Simulation summary

Task: estimate the r²SCAN+rVV10 result for CrCsP2SeS6 (C2, monoclinic).
Answer: V/N 25.7 A^3/atom

Task: estimate the DFT-r2SCAN result for MgZr2Rh3 (P4/mmm).
Answer: ⟨q_Bader⟩(Mg) 1.57 e, ⟨q_Bader⟩(Zr) 1.64 e and ⟨q_Bader⟩(Rh) -1.61 e

Q: What does DFT-r2SCAN give for Ga3Ni2Zr (P6/mmm, hexagonal)?
A: The imaginary part of the interband dielectric function at 0.5 eV is 31, the imaginary part of the interband dielectric function at 0.75 eV is 19, the imaginary part of the interband dielectric function at 1 eV is 17, the imaginary part of the interband dielectric function at 1.25 eV is 16, the imaginary part of the interband dielectric function at 1.5 eV is 17 and the imaginary part of the interband dielectric function at 2 eV is 19.

Q: What does DFT-r2SCAN give for YHf2F11 (Ibam)?
A: The electron DOS effective mass is 1.3 mₑ, the effective conduction band density of states (300 K) is 3.7e+19 cm⁻³, the spacing of the two lowest CBs is 0.02 eV, the effective mass of a hole (m*_h) is 9.0 mₑ, the valence-band density-of-states effective mass is 10 mₑ and the effective density of states in the valence band at 300 K is 7.9e+20 cm⁻³.

Q: What does r²SCAN+rVV10 give for YFrSiS4 (P2_12_12_1, orthorhombic)?
A: The electric field gradient V_zz at Fr is 17.0 ×10²¹ V/m², the asymmetry parameter η of the Fr EFG tensor is 0.32, the electric field gradient V_zz at Y is -3.77 ×10²¹ V/m², the asymmetry parameter η of the Y EFG tensor is 0.98, the electric field gradient V_zz at Si is -1.10 ×10²¹ V/m² and the asymmetry parameter η of the Si EFG tensor is 0.61.

Q: What does r²SCAN+rVV10 give for C23H18Ag2N12 (P1, triclinic)?
A: The ⟨q_Bader⟩(Ag) is 0.70 e, the ⟨q_Bader⟩(C) is 0.56 e, the ⟨q_Bader⟩(N) is -1.31 e and the ⟨q_Bader⟩(H) is 0.08 e.

Task: estimate the DFT-r2SCAN result for La2NiAgZn (P21/m).
Answer: electric field gradient V_zz at Zn -2.86 ×10²¹ V/m², asymmetry parameter η of the Zn EFG tensor 0.60, magnitude of the Zn quadrupole coupling constant 8.43 MHz and highest-frequency Zn NQR line 2.39 MHz

Task: estimate the r²SCAN+rVV10 result for C30H32N4O2S2 (P-1, triclinic).
Answer: energy above the convex hull 184 meV atom⁻¹, cohesive energy 4.90 eV atom⁻¹ and crystallographic density D_x 1.40 g/cm^3

Task: estimate the r²SCAN+rVV10 result for H2Cl4 (Cm, monoclinic).
Answer: ΔE_f -0.46 eV atom⁻¹

Task: estimate the DFT-r2SCAN result for Np2Li6O7 (P-1, triclinic).
Answer: shortest Li–O bond length 1.88 Å and shortest Np–O bond length 2.15 Å

Q: What does r²SCAN+U give for WKRb2F6 (Fm-3m, cubic)?
A: The shortest W–F bond length is 2.07 Å, the shortest K–F bond length is 2.48 Å and the shortest Rb–F bond length is 3.22 Å.

Task: estimate the r²SCAN+U result for NpYTl2Cl8 (P2/m, monoclinic).
Answer: electron occupation of the 6s subshell per thallium atom 1.9, occupied Tl 6s band center relative to the valence band maximum -3.98 eV, electron occupation of the 6p subshell per thallium atom 0.7, electron occupation of the 4d subshell per yttrium atom 1.6, electron occupation of the 6d subshell per neptunium atom 1.6 and electron occupation of the 5f subshell per neptunium atom 4.2